Calculated properties

Ga2AlN2Sb (P63mc), at 0.5 GPa by vdW-DF-cx (remark: doubtful) -> density of states within about 0.4 eV of the Fermi level 0.194 states/eV per atom
CuAg3 (Pm-3m, cubic) by DFT-LDA -> mean Fermi velocity 9.652 10⁵ m/s
C4H6N2Te2Si (Pmmn, orthorhombic), pressure: 1 GPa by evGW@r2SCAN -> calculated band gap 5.42 eV
Sc8Si (I4/mmm, tetragonal) by r²SCAN -> elastic constant C33 78.75 GPa, elastic constant C44 43.42 GPa, Poisson's ratio (Hill average) 0.300, longitudinal speed of sound in a polycrystal 5.625 km/s, transverse speed of sound in a polycrystal 3.004 km/s, elastic Debye temperature 352.6 K
Mg2Sc2Pt3 (R-3m), +3% biaxial strain in the (0001) plane, other dimensions held by PET-OMAD-S (machine-learned potential) -> energy relative to the unstrained cell 24.19 meV/atom, mean in-plane stress, positive in tension 6.593 GPa
Ta6CoC3S6 (C2/m, monoclinic) by r²SCAN -> density of states within about 0.4 eV of the Fermi level 0.281 states/eV per atom, spin polarisation near the Fermi level -6.09 %, largest spin moment on one atom 1.638 μB
ordered Al0.8In0.2P0.4Sb0.6 (Imm2, orthorhombic), uniaxial strain ∥ [001]: +0.75% by GGA-PBEsol -> mean electron effective mass 0.14 electron masses
PbHg3S4 (P-43m, cubic) by BLYP -> elastic constant C44 9.49 GPa, Poisson's ratio (Hill average) 0.395, longitudinal speed of sound in a polycrystal 2.778 km/s, transverse speed of sound in a polycrystal 1.157 km/s, elastic Debye temperature 123.8 K
FeCu2 (P21/m, monoclinic) by GGA-PBEsol (remark: not the ground state) -> density 8.917 g/cm³, mean distance to the nearest neighbour 2.487 Å, lattice constant a 3.623 Å, lattice constant b 3.581 Å, lattice constant c 5.554 Å, β of the conventional cell 109.0 °
full-Heusler DyPd2Pb by PBEsol+SOC -> density of states within about 0.2 eV of the Fermi level 2.028 states/eV per atom, largest spin moment on one atom 4.562 μB, largest orbital moment on one atom, in size 3.033 μB
PdRh3Ni4As2P2 (Amm2, orthorhombic) by HSE12 -> density of states within about 0.4 eV of the Fermi level 0.230 states/eV per atom
MnFeSn (Pnma, orthorhombic), -1.2% biaxial strain parallel to (001) by PBEsol+DMFT -> largest lasting moment of a d shell in the paramagnet 2.837 μB, largest instantaneous moment of a d shell 3.158 μB
PbGe9 (I-4m2) by MACE-MPA-0 (machine-learned potential) -> bulk modulus 61 GPa
MnNiZn6 (I4/mmm, tetragonal) by DFT-LDA -> density of states within about 0.4 eV of the Fermi level 0.413 states/eV per atom, largest spin moment on one atom 2.385 μB
cubic perovskite SrVO3, +6.75% shear, axes [110] and [001] by GGA-PBEsol -> density of states within about 0.2 eV of the Fermi level 0.323 states/eV per atom
ordered Hf0.5Zr0.5 (P-6m2, hexagonal), +1% biaxial strain parallel to (0001) by DFT-LDA -> lowest optical phonon at the zone centre (negative if imaginary) 76.24 cm⁻¹